DFT results

hybrid DFT (HSE06) predicts that arsenic at a substitutional site adjacent to arsenic at a substitutional site in cubic diamond (C) (remark: As_C–As_C(0) is lower with its parts further apart; As_C–As_C(-2) is lower with its parts further apart) has a transition level (0/2−) above E<sub>v</sub> of 4.54 eV and a transition level (0/2−) below E<sub>c</sub> of 0.77 eV.